Lu2Se2S (Immm, #71) | perturbation theory (r2SCAN) | electronic permittivity, as AMSET was given it: 6.6
Hf4PdCu (Cmmm), (131) surface | r2SCAN | surface energy: 1.8 J/m²
La3In2Ga3O12 (Ia-3d, #230) | r2SCAN | volume: 14 Å³ per atom
Lu3S4 (Cmmm, #65) | r2SCAN | volume: 22 Å³ per atom